Simulation summary

LaNi₄Y₂Zn₂ (C2/m, no. 12) was studied in r2SCAN, where its volume equals 18 Å^3/atom. Within rVV10, AlGa3Sn4Te4 (Pm) is found to have a ΔHf of -0.2 eV atom⁻¹. Within MACE-MPA-0+D3(BJ) (machine-learned potential), the (112̄0) surface of Al₃As₂InP₂ (R3m, no. 160) (6.0-Å-thick slab) is found to have a surface energy σ of 0.9 J m⁻². An atomically thin sheet of Br₆CdMn₂ was studied in r2SCAN, where its CBM depth below vacuum equals 3.7 eV. Within LDA, the (001) surface of In2GaAlSe6 (C2/c) (5.3 Å film) is found to have a CBM depth below vacuum of 4.2 eV. Within HSE12, the (001) surface of ordered Sn₀.₅Ge₀.₅O₂ (C2/m, no. 12) (7.4-Å-thick slab) is found to have an E_vac − E_VBM of 9.9 eV. Ca4MgAg (P4/mmm) was studied in HSE06, where its DOS within ~0.4 eV of EF equals 0.736 states/eV per atom. In₅Rh (Pmma, no. 51) was studied in r2SCAN, where its unit-cell edge length a equals 8.905 Å, its b equals 4.162 Å and its c lattice constant equals 7.343 Å. Within PET-MAD-S 1.6+D3(BJ) (machine-learned potential), AtBa₂NaO₆ (Fm3̄m, no. 225) is found to have a polycrystalline longitudinal sound velocity of 4.925 km/s, a speed of sound (shear waves, polycrystal) of 2.924 km/s and a θD^el of 390.3 K. PbSe₅Sr₄ (I4/m, no. 87) was studied in HSE06, where its unit-cell edge length a equals 9.895 Å, its c lattice constant equals 6.244 Å, its mass per unit volume equals 5.174 g/cm^3, its mean nearest-neighbor separation equals 3.118 Å and its minimum distance between any two atoms equals 3.117 Å. Within PBEsol, the (010) surface of ZrSb (Cmcm) (5.2 Å film) is found to have a work function Φ of 4.5 eV. An atomically thin sheet of 1T-TaTe₂ (P3̄m1, no. 164) (2-layer) was studied in N12, where its work function Φ equals 4.1 eV. Mo3Ir (Pm-3n) was studied in r2SCAN, where its DOS within ~0.4 eV of EF equals 1.057 states/eV per atom. A (100)-cut slab of BaCa₄Sr₈ (≈7-Å-thick layer with the outermost Ca substituted by Na, indices in the ordered crystal's lattice basis) was studied in BLYP, where its work function Φ equals 1.2 eV. Within HSE06, the (100) surface of Ag₂MgS₄Ti (I4̄, no. 82) (11.3-Å-thick slab) is found to have a CBM depth below vacuum of 4.3 eV. Within MACE-MPA-0 (machine-learned potential), Mo₁₀Nb₃TaTi₂ (Pmmm, no. 47) is found to have a speed of sound (shear waves, polycrystal) of 2.817 km/s and a θD^el of 371.6 K.